Computed values

With r²SCAN, we obtain for monoclinic NaGeNbO₅ (P2₁/c, #14) a square root of the per-axis mean-square displacement (MSD) of Na at 0 K of 0.072 Å, a square root of the per-axis mean-square displacement (MSD) of Ge at 0 K of 0.036 Å, a square root of the per-axis mean-square displacement (MSD) of Nb at 0 K of 0.033 Å and a square root of the per-axis mean-square displacement (MSD) of O at 0 K of 0.059 Å.